Computed values

formula, space group, case, method, remark, result
trigonal ZrTi4S10, "P-3m1, No. 164", "neutral S-on-Ti antisite (site 2 of 2), 45-atom cell", r2SCAN+D3(BJ), -, mean outward NN displacement Δr around the defect 0.010 Å; maximum host-atom displacement Δr_max 0.252 Å
Rh7Pt5, C2/m, "Au substituting for Rh (next to 5 Pt and 7 Rh), 1 in 21", r²SCAN, doubtful: it includes the strain energy of another functional's geometry, ΔE_sub 0.71 eV
tetragonal Sc7InN8, "P4/mmm, No. 123", -, GGA-PBEsol, -, calculated ε(lowest unoccupied) − ε(highest occupied) 0.000 eV
hexagonal Mg3RhIn3, "P63/mmc, No. 194", -, LAK, -, electronic density of states near the Fermi level (within about 0.4 eV) 0.346 states/eV per atom
tetragonal PdPtGe(100), "I-4m2, No. 119", 6.0 Å film, HSE06, "doubtful: the k-mesh, or the interpolation on it, may be too coarse", WF 4.71 eV
tetragonal Zn3S2Se, "I-4m2, No. 119", "neutral interstitial O atom, 30-atom cell, from the pure elements", LDA, doubtful: it includes the strain energy of another functional's geometry, E_form -0.43 eV
tetragonal Hf2FeIr2CuGa2, "P-4m2, No. 115", -, GGA-PBEsol, -, ΔE_f -0.55 eV atom⁻¹
D019 Ti3Sn, -, -, LDA, -, volume per atom 16.9 Å³/atom
Hf2Fe7, C2/m, "neutral O interstitial, 36-atom cell, Hf-rich", GGA-PBEsol, -, E_form -2.85 eV
Ti4IrRh, P4/mmm, "neutral Ti vacancy (next to 1 Ir, 4 Rh and 9 Ti), 24-atom cell", r²SCAN, -, electronic density of states near the Fermi level (within about 0.4 eV) 0.769 states/eV per atom
triclinic K3ScH5F, "P1, No. 1", -, r2SCAN+rVV10, -, volume per atom 17.6 Å³/atom
trigonal RhPt2Ga2, "P-3m1, No. 164", -, GGA-PBEsol, -, electronic density of states near the Fermi level (within about 0.2 eV) 0.218 states/eV per atom; VRH shear modulus G 66.89 GPa; E_Hill 179.7 GPa; single-crystal elastic constant C11 285.5 GPa; single-crystal elastic constant C12 145.8 GPa; single-crystal elastic constant C13 141.0 GPa
Ni3Cu, Imm2, "(100) surface, 4.9 Å film", r²SCAN, -, electronic density of states near the Fermi level (within about 0.2 eV) 0.825 states/eV per atom; spin polarisation in the vicinity of the Fermi level -65.66 %; largest on-site spin moment 0.898 μB
MgCu9In2, C2/m, "neutral In-on-Cu antisite (site 3 of 3), 36-atom cell", HSEsol, -, electronic density of states near the Fermi level (within about 0.4 eV) 0.295 states/eV per atom
Bi4Si3O12, I-43d, "Ag substituting for Si, 1 in 6", Hartree-Fock, -, calculated ε(lowest unoccupied) − ε(highest occupied) 3.504 eV
orthorhombic Pb3ZnSTeSe2, "Amm2, No. 38", -, HSE06, doubtful: it relaxed to a cell whose proportions differ from the given one's by over 8%, calculated VBM–CBM gap 0.95 eV
trigonal HfRhGe, "P31m, No. 157", "neutral Rh-on-Hf antisite, 27-atom cell, from the pure elements", HSE06, doubtful: it includes the strain energy of another functional's geometry, E_form 1.27 eV
LaScCu4, Cmmm, "Co substituting for Cu, 1 in 16", HSE06, -, ΔE_sub 0.98 eV
monoclinic Ga3As2Sb, "P21, No. 4", -, GGA-PBEsol, -, calculated ε(lowest unoccupied) − ε(highest occupied) 0.000 eV
orthorhombic TiAg4Al, "Cmmm, No. 65", -, PET-MAD-S 1.6 (machine-learned potential), -, volume per atom 16.6 Å³/atom
monoclinic Ca2Tl2S2BrCl, "Pm, No. 6", -, r2SCANh, -, calculated VBM–CBM gap 3.28 eV
strontium peroxide (SrO2), -, "film, in (100) orientation,, about 10 Å thick, with S for the outermost O", rMS-RPBEl, -, VBM depth below vacuum 5.21 eV
KNaCdSnS4, I-4, "(100) surface, 17.4 Å film", sX-LDA, -, calculated E_g (direct) 2.428 eV
Ag2Cr2TiSe6, P-31m, "(10-11) surface, 8.3 Å film", HSE06, -, largest on-site spin moment 3.057 μB
tetragonal La3Zn2(110), "I4/mmm, No. 139", 7.9 Å film, r²SCAN, -, surface energy 0.79 J m-2
tetragonal zinc indium selenide (ZnIn2Se4), "P-42m, No. 111", "neutral Zn-on-In antisite, 28-atom cell, from the pure elements", vdW-DF3-opt2, doubtful: it includes the strain energy of another functional's geometry, E_form 0.91 eV
InBiS2, C2/m, "(010) surface, 9.3 Å film", HSE06, -, calculated E_g (direct) 0.264 eV
YNi2Al2, I4/mmm, "(100) surface, 7.9 Å film", r2SCAN+rVV10, -, WF 4.10 eV
AgAlSe2, P-4m2, -, r²SCAN, -, VRH shear modulus G 18.11 GPa; E_Hill 49.40 GPa; single-crystal elastic constant C11 98.03 GPa; single-crystal elastic constant C12 29.65 GPa; single-crystal elastic constant C13 51.03 GPa; single-crystal elastic constant C33 85.53 GPa
hexagonal Mg3Zr4(0001), "P63/m, No. 176", 7.5 Å film, mBEEF, doubtful: it includes the strain energy of another functional's geometry, surface energy 1.26 J m-2
trigonal InSiS3, "P-31m, No. 162", "substitutional Sb on the Si site, 1 in 6", TM, "doubtful: the moment doesn't fit the electron count, so bands are partly filled on this k-mesh", total magnetic moment per cell 0.775 μB; largest on-site spin moment 0.108 μB
monoclinic GeTi3O8, "P2/m, No. 10", "substitutional H on the O site (site 1 of 4), 6.25% H", HSE03, doubtful, total magnetic moment per cell 0.498 μB; largest on-site spin moment 0.327 μB